Computed values

We ran optB88-vdW//rev-vdW-DF2 on cyclo[C(CHCH3)CHCHCHCHCH]_ad + O_ad → cyclo[C(CHCH2)CHCHCHCHCH]_ad + OH_ad on the (110) surface of Mo (remark: the same calculation in rev-vdW-DF2 missed its lab check) and found that its E_a relative to separately adsorbed reactants is 1.19 eV.
When the surface step CH3C* + O* → CH2C* + OH* on the (10-15) face of ruthenium is calculated with r²SCAN+rVV10//rev-vdW-DF2 (remark: the same calculation in rev-vdW-DF2 missed its lab check), the E_a relative to separately adsorbed reactants is 1.20 eV.
We ran optB88-vdW//rev-vdW-DF2 on the reaction of adsorbed SiH4 with adsorbed Cl to give adsorbed SiH3 and adsorbed HCl on Rh(111) pre-covered with 6.0 Cl atoms per nm² (slab area 1.01 × 10⁻¹⁴ cm² per cell) (remark: the same calculation in rev-vdW-DF2 missed its lab check on clean surfaces' barriers; a pose with a barely broken bond is lower; an adsorbed state may be short-lived; it may split as it lands) and found that its E_a relative to separately adsorbed reactants is 0.67 eV.